Computed values

Compound, Symmetry, Case, Theory, Wavenumber of the lowest-lying optical phonon at the Brillouin zone centre (negative if imaginary) [cm⁻¹]
monoclinic W2Ta3C5, "C2/m, no. 12", -, PET-OMat-S (machine-learned potential), -31.24
cubic NiCdO2, "Fd-3m, no. 227", -, MACE-MPA-0 (machine-learned potential), 108.6
tetragonal ZnPtY2, "P4/mmm, no. 123", "biaxial ε∥ = -0.5%, (001) plane", SevenNet-l3i5 (machine-learned potential), 68.49
rhombohedral Zn2AsBr, "R3m, no. 160", -, MACE-MPA-0 (machine-learned potential), -40.92
Nb2TiRe, P2/m, -1.2% biaxial strain in the (001) plane, PET-OMAD-S (machine-learned potential), 143.3
rhombohedral YSc3BN5, "R3m, no. 160", -, PET-MAD-S 1.6 (machine-learned potential), -549.4
trigonal Zn3Hg3SeTe5, "P3m1, no. 156", -, MACE-MPA-0+D3(BJ) (machine-learned potential), 17.79
ZB GaAs, -, uniaxially strained by +1% along [110], PBE, 253.3
CdZnO2, P3m1, -, LDA, 61.34
trigonal SnAl2ZnO6, "P-3m1, no. 164", "biaxial ε∥ = +2%, (0001) plane", PBE+D3(BJ), 56.56
TeSe, P3221, -1.6% biaxial strain in the (0001) plane, PET-OMat-S+D3(BJ) (machine-learned potential), 41.62
alpha-Mg3Sb2, -, "biaxial ε∥ = -2%, (10-10) plane", PBEsol, 75.99